compound  symmetry  system  method  result
NiZnGaBi  P3m1  -  SevenNet-l3i5 (machine-learned potential)  formation enthalpy -0.09 eV atom⁻¹
InBP2  P-4m2  Ge substitutional on In, 1 in 8  PET-OMat-S (machine-learned potential)  ΔE_sub 0.21 eV